First-principles data

With r2SCAN meta-GGA, we obtain for GaAs [F-43m] (under a constant hydrostatic pressure of 8 GPa, in tension along [100], other stresses relaxed, stress and strain counted from the hydrostatic state) a H(ε = 15%) − H(ε = 0) in tension of 146.1 meV/atom, a H(ε = 17.5%) − H(ε = 0) in tension of 199.1 meV/atom, a H(ε = 20%) − H(ε = 0) in tension of 259.1 meV/atom, a H(ε = 22.5%) − H(ε = 0) in tension of 324.9 meV/atom and a H(ε = 25%) − H(ε = 0) in tension of 394.3 meV/atom.